Simulation summary

1. (11-20)-oriented Rb4SSe surface [R-3m], 11.0 Å thick layer: PBEsol+D3 (remark: doubtful: it includes the strain energy of another functional's geometry) surface formation energy 0.41 J m⁻²